Simulation summary

Calculations on Ag2Mg (Immm) with PET-OMat-S (machine-learned potential) (remark: doubtful) yield a B_0 of 71 GPa.
With PET-OMAD-S (machine-learned potential), we obtain for Mg3Cd3S5Se (P3m1) a B_0 of 76 GPa.
Calculations on AlIn2P3 (P3m1) with DFT (PBEsol) yield a B_0 of 72 GPa.
Calculations on manganese disilicide (I4/mmm) with DFT-LDA yield a B_0 of 209 GPa.
Calculations on Cu3Co (C2/m) with EAM (force field) yield a B_0 of 130 GPa.
Calculations on NbZrSr2O6 (P4/mmm) with DFT (PBE) yield a B_0 of 162 GPa.
With PET-OMAD-S+D3(BJ) (machine-learned potential), we obtain for AlGa2BiN4 (Pm) a B_0 of 153 GPa.
With r2SCAN meta-GGA, we obtain for HfWB (P3m1) (on the lattice of HfWC) a B_0 of 243 GPa.
Experimentally, CdTe (zincblende, F-43m) has a bulk modulus of 42 GPa. With MACE-MPA-0 (machine-learned potential), we obtain for hexagonal cadmium(II) telluride (P63mc) a B_0 of 33 GPa.
Calculations on ordered InTe0.25Se0.5S0.25 (P3m1) with PBE+D3(BJ) yield a B_0 of 27 GPa.
Calculations on ZnHgSTe (P3m1) with Stillinger-Weber (force field) yield a B_0 of 65 GPa.
With DFT (PBEsol), we obtain for Al3PAsSb (Imm2) a B_0 of 69 GPa.